Computed values

Fe$_4$Si$_2$TiV (P4/mmm) / r²SCAN / site magnetic moment (max.) 0.86 Bohr magnetons / magnetization 0.00 T / abs((N_↑ − N_↓)/(N_↑ + N_↓)) at E$_F$ 0.00 % / energy gain of the FM state over the most stable alternative spin configuration -28 meV per magnetic atom
Ba$_3$FeMo$_2$O$_9$ (P4/mmm) / r²SCAN / bulk modulus K 166 GPa
KTe$_2$ (Imm2) / r²SCAN / lowest of the three principal plasma energies 0.66 eV / E$_p$,mid/E$_p$,max of the three principal plasma energies 0.86 / total solar absorptance of a smooth, flat surface 47 % / visible light transmittance of a film 10 nm thick 52 % / −Re(ε)/Im(ε) at a wavelength of 633 nm 1.50 / R(633 nm) 58 %
Bi$_2$CaNa$_4$ (R$\bar{3}$m) / HSE06+D3 / ΔH$_f$ -0.6 eV atom⁻¹
Al$_4$Co$_2$O$_9$ (C2/m) / r²SCAN / shear modulus G 108 GPa / modulus of elasticity in tension 276 GPa
Ge$_2$O$_7$Pb$_2$Sr (R$\bar{3}$c) / r²SCAN / magnetization M 0.0 μ_B/atom
AlAu$_2$Sr (Pnma) / r²SCAN / frequency of the highest optical mode at q = 0 neglecting LO–TO splitting 266 cm-1 / minimum optical vibrational frequency -8 cm-1
SrBeAl(BO3)2F (R3) / HSE06 / computed band-gap energy 5.9 eV